Calculated properties

| Crystal | Symmetry | System | Functional | Remark | Result |
|---|---|---|---|---|---|
| an adatom of Bi on free-standing monolayer 1T-SnS2 | - | - | rev-vdW-DF2 | depends on the cell's size; not checked against measurements | binding energy of the free neutral atom to the sheet (positive if bound) 1.74 eV |
| In2O3 (amorphous) | - | In atom (bonded to 5 O at 2.03 to 2.29 Å), defect-free, melt-quenched sample 3 | HSE06 on r²SCAN geometries | such values missed their lab check, which had only other elements; a learned potential made the glass | ¹¹⁵In nuclear quadrupole coupling constant (C_Q) 215 MHz |
| amorphous oxide of Ga and Zn in the atomic ratio 5:1 | - | O atom (bonded to 2 Ga and 1 Zn; 3.10 Å from the defect) at an O vacancy holding one H (charge -1; as H on metal; the missing O was bonded to 2 Ga and 2 Zn; nearest metals Ga at 1.4 Å, Ga at 1.7 Å, Ga at 2.1 Å, Ga at 3.0 Å and Ga at 3.6 Å) | LAK on r²SCAN geometries | such values missed their lab check; a learned potential made the glass; metals trap two of the electrons, and in HSE06 such forms are almost never as stable as charge +1 | ¹⁷O quadrupole coupling constant (C_Q) 5.64 MHz |
| BaSb2 | P21/m | geometry optimized at the r²SCAN level, axis convention b < a < c | HSE06 hybrid DFT | without dispersion, so weakly bound layers or chains may lie too far apart; its Fermi surface is small, so slight doping could change this greatly; this method found a gap on its coarse mesh, which may be false | ⟨vF⟩ 3.71 ×10⁵ m/s |
| perovskite compound LaScO3 | - | (111) film at 0% biaxial strain, space group Pnma, pseudocubic axes a ≤ b ≤ c, single domain at 0 K and fixed strain | DFT (PBEsol) | not checked against measurements; functionals give different space groups | static relative permittivity εr (lowest principal value) 30.6; intermediate principal value of the static permittivity tensor 32.8; maximum static dielectric eigenvalue ε_max 33.9 |
| the aqueous cleavage of the Si-O bond of Si(OSiH3)2(OH)-OSiH3 (a cluster model of SiO2) by water (helped by ethylenediamine) | - | 3 further explicit waters, etchant at 1 mol/L, associative path | r²SCAN-D4/SMD//B3LYP-D4 | this method missed its lab check | Gibbs free energy of the reactant complex relative to the separated reactants at 25 °C -4.9 kJ mol⁻¹; free energy of TS1 (Si–O formation with H transfer) relative to the isolated reactants at 25 °C 36.9 kJ mol⁻¹; G(first intermediate, adduct) − G(separated reactants) at 25 °C 31.8 kJ mol⁻¹; ΔG of the second intermediate vs. separated reactants (adduct, 25 °C) 12.2 kJ mol⁻¹; G_rel of the 3rd TS (Si-O bond-breaking step, T = 25 °C, zero at isolated reactants) 37.8 kJ mol⁻¹; Gibbs energy ΔG of the post-reactive complex relative to the reactants at infinite separation (25 °C) -10.3 kJ mol⁻¹ |
| Ru(C6H6) + SiH4 → RuH(C6H6)(SiH3) (gas phase, oxidative addition) | - | - | r²SCAN-D4//ωB97X-D3(BJ) (ωB97X-V for some structures) | the same calculation in ωB97M-V missed its lab check on transition metals' reaction enthalpies | ΔH_rxn at 298 K -192.5 kJ mol⁻¹ |
| wurtzite Zn0.67Mg0.33O in which Li replaces 4.17% of the cations and 2.08% of the O sites are left vacant for charge compensation | - | zero external stress, random alloy modelled by one Zn30Mg16Li2O47 SQS | DFT-LDA | not checked against measurements | open-circuit LA velocity along c, vL^D 6.71 km/s |